DFT results

ωB97M-V/SMD//B3LYP-D4 with no outer waters gives [Y(C<sub>4</sub>H<sub>3</sub>O<sub>6</sub>)(H<sub>2</sub>O)<sub>6</sub>](aq) (capped square antiprismatic, singlet, ligand bound by 1 alcohol O and 2 carboxyl O, protonated at alcohol O; ligand, in any protonation state: L-tartrate) an Y partial atomic charge (IAO) of 1.34 e, a net IAO charge of the L-tartrate ligand of -2.14 e, a mean net charge per inner-sphere water molecule in the intrinsic atomic orbital basis of 0.13 e and a highest IAO charge on any H atom of 0.429 e.